TiIr3Al2(11-20) slab [P-3m1, no. 164] | the study of adsorption in HSE06 (starting from r²SCAN's structures) | HSE06-calculated hydrogen adsorption energy ΔE_H: -0.96 eV | HSE06-calculated sulfur adsorption energy ΔE_S: -2.287 eV | E_ads(H) − E_ads(S) (HSE06): 1.33 eV
ZrTi6Sn4 [R-3m], (02-21) surface | the study of adsorption in HSE06 (starting from r²SCAN's structures) | HSE06-calculated hydrogen adsorption energy ΔE_H: -1.32 eV